V_N⁰ in RuLaNAs (space group P4/nmm, #129) (32-atom cell) was studied in HISS, where its density of states within about 0.4 eV of the Fermi energy equals 0.292 states/eV per atom.